{"formula": "amorphous AlF3", "case": "reaction Al* + 3 F* + 2 SiCl4(g) → Al vacancy + AlFCl2(g) + 2 SiFCl3(g) at a top Al atom (originally bonded to 5 F), 1.39 nm² cell", "xc": "ωB97M-V//r²SCAN+rVV10", "remark": "r2SCAN+rVV10 missed its lab check on which materials etch; one site of one small amorphous model", "overall reaction energy per atom removed [eV]": 3.59}
{"formula": "surface-fluorinated α-Al2O3(0001), 15.3 F nm⁻²", "case": "reaction Al* + 3 F* + 2 Si(CH3)3(OCH3)(g) → Al vacancy + AlF(OCH3)2(g) + 2 SiF(CH3)3(g) at a top Al atom (originally bonded to 3 O and 3 F), 1.37 nm² cell", "xc": "HSE06-D3(BJ)//r²SCAN+rVV10", "remark": "r2SCAN+rVV10 missed its lab check on which materials etch", "overall reaction energy per atom removed [eV]": 4.54}